First-principles data

aqueous cleavage of the Si-O bond of Si(CH3)2-O in the ring Si(CH3)2O(SiH2O) (a cluster model of a low-k organosilicate) by acid hydrolysis with H3O⁺, associative attack at 1 molar etchant, with 3 more water molecules included explicitly by PBE0-D3(BJ)/SMD//B3LYP-D4 (remark: this method missed its lab check; probably too high, as the hydronium must stay beside the bond) => activation free energy at 25 °C (largest rise from the reactants or any earlier minimum) 49.6 kJ/mol, common logarithm of the transition-state theory (TST) rate per bond per second in 1 molar etchant at 25 °C 4.1